Simulation summary

crystal & space group & case & measured & functional & remark & result \\
\hline
HfTiSiGe & P2_1/m & - & - & r2SCAN & - & volume 16.4 A^3/atom \\
LaZnRhGe2 & I-4m2 & - & - & r2SCAN & - & DOS within ~0.2 eV of EF 0.494 states/eV per atom \\
Sc3CoAl3Sn2 & P31m & neutral vacant Al site (VAl), periodic cell with 27 atoms & - & BEEF-vdW & - & DOS within ~0.4 eV of EF 0.459 states/eV per atom \\
Ag3Cu2 & R-3m & - & - & LDA & doubtful: it includes the strain energy of another functional's geometry & heat of formation 0.13 eV per atom \\
Au2CuAlTe4 & I-42m & Zn at the Cu position (ZnCu), 1 in every 4 substituted & - & PET-MAD-S 1.6 (machine-learned potential) & - & substitution energy E_sub -0.88 eV \\
HfZr2Ti2N5 & Immm & (001) surface, 15.6 Å film & - & SCAN+rVV10 & doubtful & DOS within ~0.2 eV of EF 0.434 states/eV per atom \\
HoVO4 & I41/a & (001) surface, 11.1 Å film & - & HSE12s & - & electron affinity 4.08 eV \\
Ti5Ni3 & P4/mmm & (110) surface, 10.5 Å film & - & HISS & doubtful: it includes the strain energy of another functional's geometry & surface formation energy 1.98 J m-2 \\
NaCl-type PuTe & - & (110) surface plane, 8.7 Å thin film & - & r2SCAN & - & magnetic moment 2.97 Bohr magnetons per atom \\
CsRb3Cd2Pb2 & Pm & - & - & PET-OMat-S (machine-learned potential) & - & heat of formation -0.17 eV per atom \\
NiWO4 & P2/c & Al at the Ni position (AlNi), 1 in every 4 substituted & - & r2SCAN+rVV10 & not the ground state; doubtful: it includes the strain energy of another functional's geometry & substitution energy E_sub -3.80 eV \\
Cu2InAlO4 & P2/m & N substituting for O (next to 1 Al, 1 Cu and 2 In), 1 in 16 & - & r2SCAN & - & substitution energy E_sub 4.14 eV \\
V5W11 & P4/mmm & neutral V vacancy (site 1 of 3), 32-atom cell, V-rich & - & r2SCAN+SOC & - & formation energy E_f 4.42 eV \\
Ni5GaSe8 & I-4m2 & P at the Se position (PSe) (next to 1 Ga and 3 Ni), 1 in every 16 substituted & - & r2SCAN & - & DOS within ~0.4 eV of EF 0.588 states/eV per atom \\
MgTiN2 & R-3m & (10-10) surface plane, 6.1 Å thin film & - & MGGAC & - & work function φ 4.42 eV \\
CuIrRu8Ni6 & C2/m & - & - & HSE06 & - & volume 12.3 A^3/atom \\
Mg6MnGa2 & - & slab cut parallel to the (10-10) plane, slab thickness of about 14 Å, indexed in the ordered cell, Ga atoms nearest the surface replaced with Sn & - & HSE06 & - & magnetic moment 0.48 Bohr magnetons per atom \\
wurtz-kesterite Li2ZnSnS4 & - & Pb at the Li position (PbLi) (site 1 of 2), 1 in every 8 substituted & - & LDA & doubtful: the moment doesn't fit the electron count, so bands are partly filled on this k-mesh & net spin magnetization integrated over the cell 0.854 Bohr magnetons; maximum site-projected spin moment 0.131 Bohr magnetons \\
CaCu2S2 & P-3m1 & (11-20) surface, 3.8 Å film & - & r2SCAN & - & electron affinity 2.34 eV \\
RaGaAs & P3m1 & neutral vacant Ga site (VGa), 27-atom cell, chemical potentials of the pure elements & - & r2SCAN & doubtful & formation energy E_f 0.05 eV \\
rock-salt SnTe & Fm-3m & - & longitudinal speed of sound = 3.23 km/s (298 K), transverse speed of sound = 1750 m/s (ultrasonic pulse echo), Debye temperature = 140 K (cubic) & MACE-MPA-0 (machine-learned potential) & - & longitudinal wave velocity of the polycrystalline aggregate 3.235 km/s; polycrystalline transverse sound velocity 1.822 km/s; Debye temperature from elastic constants 188.7 K \\
MgCd2Zn3S6 & P31m & (10-10) surface plane, 17.6 Å thin film & - & LAK & doubtful: it includes the strain energy of another functional's geometry & surface formation energy 0.46 J m-2 \\
LaScGa2 & P4/mmm & Li at the Ga position (LiGa), 12.5% Li substitution & - & HSE06 & - & DOS within ~0.4 eV of EF 0.444 states/eV per atom \\
TaNbSn & I4mm & - & - & LDA & doubtful: it includes the strain energy of another functional's geometry & heat of formation -0.12 eV per atom \\